Simulation summary

r²SCAN run on Na₄P₄O₁₂·4H₂O in P1̄ finished: bulk elastic modulus = 30 GPa
r²SCAN+rVV10 shifted to the HSE06 gap run on CsAgBaCl₄ in P2₁/m finished: index of refraction for b-polarized light (589 nm) = 1.73, index of refraction at 589 nm along a principal axis tilted 51° from a = 1.76, principal refractive index at 589 nm (axis inclined 31° to c) = 1.78